Within r²SCAN, gallium niobate (GaNbO4) [Pnc2] is found to have a shear elastic modulus of 73.7 GPa and a modulus of elasticity of 197 GPa.